Q³ α-cristobalite SiO2(101) surface (4.9 SiOH nm⁻²), band of the symmetric Ru-C stretch of CH bonded to two C and Ru (mixed with the skeletal bend at Ru bonded to seven C and O; one mode per cell) at the reacting site before the step O-Ru(C5H5)(CO)2* + H2O → O-Ru(OH)(CO)2* + CpH (earlier: RuCpEt(CO)2 binds at O-H and loses Et as C2H6), computational cell 1.6 nm² in area
functional: DFT-PBEsol
average interatomic distance in the bonds that stretch: 2.272 Å